HfI4 adsorbed on bare monoclinic HfO2(-111), coverage 0.76 per nm², intact by r2SCAN+rVV10 -> shortest I-Hf bond length between adsorbate and surface 3.03 angstrom, shortest Hf-O bond length between adsorbate and surface 1.98 angstrom, maximum change in Hf–I bond length upon adsorption 0.351 angstrom